r²SCAN on HSE06 geometries gives the (C_N + Zr_Al) complex in wurtzite AlN [P6_3mc, No. 186] (charge -1, spin 1/2, about Cs symmetry, nucleus: Al with 4 N at 1.87 to 1.93 Å, 2.91 Å from the atom with the most spin, mean of 2 alike) a ²⁷Al nuclear quadrupole coupling constant (NQCC) of -2.61 MHz and a ∫(ρ↑ − ρ↓) dV over the atom's Voronoi cell of 0.053 electrons.
PBEsol on HSE06 geometries gives the (V_O + V_O) complex in θ-Al2O3 [C2/m, No. 12] (charge +1, spin 1/2, on the O site with 3 Al at a mean 1.83 Å and the O site with 3 Al at a mean 1.79 Å, about C1 symmetry, nucleus: Al with 2 O at 1.78 to 1.81 Å, with the most spin) (remark: this charge is never the stable one; the sign means little, as η is near 1) a ²⁷Al nuclear quadrupole coupling constant (NQCC) of 16.0 MHz.